DFT results

ordered Sn0.4Si0.1Ge0.5 [R3m, no. 160] by PBEsol => average DOS within approximately ±0.2 eV of the Fermi level 0.112 states/eV per atom